## ZnGe4Se5 (R3m)
r²SCAN+rVV10 results
net magnetic moment: 0.0 μB per atom

## YAgTe2 (P3m1, #156), temperature: 900, bands: hse06, carriers: holes, doping: 19
r²SCAN's bands fitted to HSE06's (with spin-orbit coupling) results
band gap of the bands used, in HSE06 with spin-orbit coupling: 1.49 eV

## Nb4CN3 (P3m1, #156)
PBEsol results
bulk modulus: 327 GPa

## chalcopyrite AgInTe2, temperature: 300
r²SCAN results
lattice thermal conductivity in its best direction at 300 K by the Boltzmann equation in r2SCAN: 1.97 W/(m K)
mean lattice thermal conductivity with one isotope of each element at 300 K by the Boltzmann equation in r2SCAN: 1.85 W/(m K)
share of the heat-carrying phonons' scattering that is by four-phonon collisions at 300 K by the Boltzmann equation in r2SCAN: 31.0 %
free path beyond which half of the heat is carried at 300 K by the Boltzmann equation in r2SCAN: 133.2 nm
lattice thermal conductivity along a at 300 K by the Boltzmann equation in r2SCAN: 1.78 W/(m K)
lattice thermal conductivity along b at 300 K by the Boltzmann equation in r2SCAN: 1.78 W/(m K)
lab value: thermal conductivity 0.8 W/(m K) (chalcopyrite, polycrystal, total thermal conductivity)

## HgZnTe2 (I-42d, #122)
derived from AMSET without the carriers' screening of phonons (r²SCAN's bands fitted to HSE06's, with spin-orbit coupling), and from the phonons' Boltzmann equation (r²SCAN) results
peak figure of merit with holes at 600 K for the lattice scaled from 300 K: 0.87

## Cu2Sc2O2SeS (P4mm, #99)
r²SCAN results
volume: 14 Å³ per atom

## Cs2Au5In8 (P-3m1, #164)
r²SCAN results
density: 8.05 g/cm³
energy above competing phases: 45 meV/atom
cohesive energy: 2.80 eV/atom
states at Fermi level: 0.30 per eV per atom

## RbLi2ErBr4Cl2 (C2, #5)
G0W0@r²SCAN, before the exciton results
remark: 4f levels left out
calculated band gap by G0W0, before the exciton: 7.93 eV

## NaCaGa3P4 (Pmm2, #25), temperature: 300
Boltzmann equation in PET-MAD, on a structure that the potential relaxed and DFT didn't results
mean lattice thermal conductivity at 300 K by the Boltzmann equation in a learned potential: 7.39 W/(m K)
lattice thermal conductivity in its best direction at 300 K by the Boltzmann equation in a learned potential: 9.25 W/(m K)
lattice thermal conductivity in its worst direction at 300 K by the Boltzmann equation in a learned potential: 4.51 W/(m K)
ratio of the best direction's lattice thermal conductivity to the worst's at 300 K by the Boltzmann equation in a learned potential: 2.05
mean lattice thermal conductivity with one isotope of each element at 300 K by the Boltzmann equation in a learned potential: 7.47 W/(m K)
mean width of the phonons, as a share of their frequency, at 300 K by the Boltzmann equation in a learned potential: 1.18 %

## FePd (0 0 1) (P4/mmm, #123)
r²SCAN results
surface energy: 1.5 J/m²

## In2TeSe (R3m), carriers: holes, per-atom: 0.05
r²SCAN results
superconducting temperature with 0.05 holes per atom in r2SCAN: 0.0 K
superconducting temperature by anisotropic theory with 0.05 holes per atom in r2SCAN: 0.0 K
electron-phonon coupling λ with 0.05 holes per atom in r2SCAN: 0.18
logarithmic mean energy of the phonons that couple with 0.05 holes per atom in r2SCAN: 7.9 meV

## BaSrTi2O6 (P4/mmm, #123)
Meep, on r²SCAN with the gap of HSE06 results
wire-grid extinction ratio at 248 nm: 23.3 dB
wire-grid transmittance at 248 nm: 48 %